crystal & case & method & remark & result \\
\hline
amorphous HfO2 with 6.7 OH per nm², carrying the product of O-H* + Mo(NtBu)2(NMe2)2 → O-Mo(NtBu)2(NMe2)* + HNMe2 & H2 adsorbed, 2.39 nm² cell & transition-state theory on r²SCAN+rVV10 & not checked against measurements; one patch of a glass that a learned potential made; the reference surface relaxed to a lower form & log10 of the prefactor of molecular desorption in s⁻¹ (250 °C) 12.7; log10 of the rate constant of molecular desorption in s⁻¹ (150 °C) 12.9; log10 of the rate constant of molecular desorption in s⁻¹ (250 °C) 12.8; log10 of the rate constant of molecular desorption in s⁻¹ (350 °C) 12.8; log10 of the rate constant of molecular desorption in s⁻¹ (450 °C) 12.8 \\
clean (111) facet of Cu & reaction [C8H20NSi]* + Ru(EtCp)2 → EtCp* + [C8H20NSi]Ru(EtCp)* (Ru(EtCp)2 = bis(ethylcyclopentadienyl)ruthenium) at a full inhibitor layer of butyl(dimethylamino)dimethylsilane (bound by SiMe2(nBu)(NMe2) → SiC8H20N* + ½ H2; 1.3 per nm²), less one molecule per cell,, 1.48 nm² cell, gas at 10 Pa & transition-state theory on rev-vdW-DF2//r²SCAN+rVV10 & not checked against measurements; from a constrained structure, not a true saddle; the final products' energy is unknown; with estimated vibrations & log10 of the net rate per site in s⁻¹, ignoring competing reactions (150 °C) -43.9; log10 of the net rate per site in s⁻¹, ignoring competing reactions (250 °C) -35.6; log10 of the net rate per site in s⁻¹, ignoring competing reactions (350 °C) -30.0 \\
TiN (100), bare & Mo(CO)6 adsorbed on a full inhibitor layer of HCOOH (bound by HCOOH → CHO2* + ½ H2; 5.6 per nm²), less one molecule per cell,, 1.78 nm² cell, gas at 10 Pa & transition-state theory on r²SCAN+rVV10 & not checked against measurements; its electronic state is in doubt; with estimated vibrations & log10 of the equilibrium fractional coverage by the intact molecule, ignoring reactions (250 °C) -5.7 \\
NH$_2$-terminated α-cristobalite SiO$_2$(101) (4.9 NH$_2$/nm²) & reaction Mo(CO)6 → MoC6O6(NH2)* (in which the surface's Si-N bond parts, with what it took from the surface in brackets), 1.63 nm² cell & r²SCAN+rVV10 & not checked against measurements; the slab has a lower form; the surface is metastable, as it has a lower form & reaction energy (from the separated reactants to the adsorbed products) -0.45 eV \\
clean (110) facet of W & reaction Si(OH)(OtBu)3 → Si(OH)(OtBu)2* + OtBu* (Si(OH)(OtBu)3 = tris(tert-butoxy)(hydroxy)silane) at a full inhibitor layer of (dimethylamino)trimethylsilane (bound by SiMe3(NMe2) → SiC5H14N* + ½ H2; 2.0 per nm²), less one molecule per cell,, 1.48 nm² cell & r²SCAN+rVV10 & not checked against measurements; an unconfirmed saddle & transition-state energy (relative to the separated reactants) 0.77 eV; activation barrier (from the adsorbed state) 2.19 eV; shift of the transition-state energy by the inhibitor (inhibited less uninhibited surface, each at its best site) 2.64 eV \\
clean (0001) facet of Ru & full inhibitor layer of pinacolborane (bound by HBpin → BC6H12O2* + ½ H2), 1.57 nm² cell, 2.5 molecules per nm² & optB88-vdW//r²SCAN+rVV10 & r2SCAN+rVV10 missed its lab check on layers' densities and losses & mean reaction energy per molecule -1.26 eV \\
a-Si$_3$N$_4$ surface bearing 4.3 NH$_2$ groups and 4.3 NH groups per nm² & reaction NH2* + ethanedithiol → C2H5S2* + NH3 (ethanedithiol = 1,2-ethanedithiol), 1.16 nm² cell, gas at 10 Pa & transition-state theory on optB88-vdW//r²SCAN+rVV10 & not checked against measurements; its edge-sharing tetrahedra may be unusually reactive; one patch of a glass that a learned potential made; the slab has a lower form & Arrhenius activation energy of desorption of the gaseous product (250 °C) 0.43 eV; log10 of the rate constant of desorption of the gaseous product in s⁻¹ (250 °C) 10.6 \\